DFT results

Task: estimate the DFT (LDA) result for In1 Sb1 Se2 (C2/m, monoclinic).
Answer: mean atomic volume 29.3 Å³ per atom

Task: estimate the TM result for Te6 Ti1 Zr2 (C2/m, monoclinic) (remark: doubtful: it includes the strain energy of another functional's geometry).
Answer: formation enthalpy -0.87 eV/atom